Calculations on MnCoNi2 [Pmmm] ((001) biaxial strain, ε = -1.6%) with PW91 (remark: not the ground state) yield a density of states within about 0.2 eV of the Fermi level of 1.235 states/eV per atom, a mean Fermi velocity of 2.089 10⁵ m/s, a spin polarisation near the Fermi level of 7.80 % and a largest spin moment on one atom of 2.503 μB.
Calculations on C54 TiSi2 [Fddd] (at 12 GPa) with r2SCAN yield a density of states within about 0.2 eV of the Fermi level of 0.322 states/eV per atom.
Calculations on PbSiGe2 [P-4m2] with LAK yield a density of states within about 0.2 eV of the Fermi level of 0.052 states/eV per atom.
Calculations on Cu2NI [C2] with PBEsol yield a density of states within about 0.2 eV of the Fermi level of 0.687 states/eV per atom and a mean Fermi velocity of 3.390 10⁵ m/s.
With GFN1-xTB (tight binding), we obtain for diamond-cubic Ge [Fd-3m] (at 8 GPa) a density of states within about 0.2 eV of the Fermi level of 0.046 states/eV per atom.
With AM05, we obtain for TaPtSe4 [P2/m] a density of states within about 0.2 eV of the Fermi level of 0.563 states/eV per atom.
With PBEsol+D3(BJ), we obtain for tetragonal SnP ((001) biaxial strain, ε = -3%) a density of states within about 0.2 eV of the Fermi level of 0.235 states/eV per atom and a mean Fermi velocity of 13.73 10⁵ m/s.
Calculations on HfTiVTe6 [P3m1] (on the lattice of HfZrVTe6) with PBE+D3(BJ) yield a density of states within about 0.2 eV of the Fermi level of 0.535 states/eV per atom, a spin polarisation near the Fermi level of 39.70 % and a largest spin moment on one atom of 1.348 μB.
With LDA, we obtain for Ru4Ir [P-3m1] (-1.5% [0001] uniaxial strain, lateral dimensions fixed) a density of states within about 0.2 eV of the Fermi level of 0.805 states/eV per atom.
With r2SCAN, we obtain for HfVSe4 [Cmmm] a density of states within about 0.2 eV of the Fermi level of 0.430 states/eV per atom, a spin polarisation near the Fermi level of 73.92 % and a largest spin moment on one atom of 1.658 μB.
With LDA, we obtain for SrCdO2 [P4/mmm] a density of states within about 0.2 eV of the Fermi level of 0.114 states/eV per atom.
With r2SCAN, we obtain for ordered Zr0.5Ti0.5Ge [Amm2] a density of states within about 0.2 eV of the Fermi level of 0.358 states/eV per atom and a mean Fermi velocity of 3.941 10⁵ m/s.
Calculations on Pb2SiC [Cm] with r2SCAN (remark: doubtful) yield a density of states within about 0.2 eV of the Fermi level of 0.295 states/eV per atom.
Calculations on Pt2Ru2GeSi3 [Pm] ((001) biaxial strain, ε = +3%) with rSCAN (remark: doubtful) yield a density of states within about 0.2 eV of the Fermi level of 0.138 states/eV per atom.
With rSCAN, we obtain for CaZn2 [P6/mmm] ((0001) biaxial strain, ε = +2%) a density of states within about 0.2 eV of the Fermi level of 0.608 states/eV per atom and a mean Fermi velocity of 5.942 10⁵ m/s.
Calculations on β1-Cu3Al [Fm-3m] with PBE yield a density of states within about 0.2 eV of the Fermi level of 0.276 states/eV per atom, a mean Fermi velocity of 11.66 10⁵ m/s, a Drude plasma energy (mean over directions) of 9.031 eV and a resistivity times mean free path, ρλ (mean over directions) of 7.248 10⁻¹⁶ Ω m².
Calculations on SnTiO2Te [Pmm2] with PBEsol yield a density of states within about 0.2 eV of the Fermi level of 0.092 states/eV per atom.
Calculations on Pd2Ni2GeSi3 [Pm] ((001) biaxial strain, ε = -0.5%) with LAK yield a density of states within about 0.2 eV of the Fermi level of 0.319 states/eV per atom.
Calculations on Fe2NF2Cl [Pmmm] (using the Ti2NF2Cl cell parameters) with PBEsol yield a density of states within about 0.2 eV of the Fermi level of 0.773 states/eV per atom, a spin polarisation near the Fermi level of -22.54 % and a largest spin moment on one atom of 2.860 μB.
Calculations on NiSi [F-43m] with PBE yield a density of states within about 0.2 eV of the Fermi level of 0.492 states/eV per atom, a mean Fermi velocity of 8.321 10⁵ m/s and an energy relative to the Pnma structure of 734.6 meV/atom.
With r2SCAN, we obtain for Nb2V2WMo [C2/m] (using the Zr2V2WMo cell parameters) a density of states within about 0.2 eV of the Fermi level of 0.478 states/eV per atom.
With PBEsol, we obtain for ordered Cd0.1Zn0.9 [Amm2] ((001)-plane biaxial strain: +1.5%, cell clamped out of plane) (remark: doubtful: the k-mesh, or the interpolation on it, may be too coarse) a density of states within about 0.2 eV of the Fermi level of 0.264 states/eV per atom.
Calculations on ordered Sn0.25Ge0.75 [R3m] with LAK yield a density of states within about 0.2 eV of the Fermi level of 0.030 states/eV per atom.
With PBEsol, we obtain for PdRuSi [P-62m] (+2% biaxial strain in the (0001) plane) a density of states within about 0.2 eV of the Fermi level of 0.913 states/eV per atom, a spin polarisation near the Fermi level of -8.06 %, a largest spin moment on one atom of 0.233 μB, an energy relative to the unstrained cell of 7.138 meV/atom and a mean in-plane stress, positive in tension of 4.192 GPa.
Calculations on AuCu I ((001)-plane biaxial strain: +1%, cell clamped out of plane) with PBE+SOC yield a density of states within about 0.2 eV of the Fermi level of 0.307 states/eV per atom.
With LAK, we obtain for TaTi3Si4 [Pmmm] ((001) biaxial strain, ε = +4.5%) a density of states within about 0.2 eV of the Fermi level of 0.529 states/eV per atom.
With r2SCAN, we obtain for PtAg3 [Pm-3m] (+1.5% biaxial strain in the (001) plane) a density of states within about 0.2 eV of the Fermi level of 0.283 states/eV per atom, a mean Fermi velocity of 9.935 10⁵ m/s, an energy relative to the unstrained cell of 2.783 meV/atom and a mean in-plane stress, positive in tension of 1.540 GPa.
With LDA, we obtain for Fe3Co2Pd [P4/mmm] a density of states within about 0.2 eV of the Fermi level of 0.734 states/eV per atom, a spin polarisation near the Fermi level of -57.86 % and a largest spin moment on one atom of 2.827 μB.
Calculations on ZrSiSe4 [P-4m2] (at 0.5 GPa) with r2SCAN yield a density of states within about 0.2 eV of the Fermi level of 0.156 states/eV per atom.
With r2SCAN, we obtain for YB6 [Pm-3m] a density of states within about 0.2 eV of the Fermi level of 0.117 states/eV per atom.
Calculations on GaAlPSb [R3m] with r2SCAN yield a density of states within about 0.2 eV of the Fermi level of 0.020 states/eV per atom.
With WC, we obtain for Ba2TiRuO6 [P4/mmm] ((001)-plane biaxial strain: -1.5%, cell clamped out of plane) a density of states within about 0.2 eV of the Fermi level of 0.367 states/eV per atom.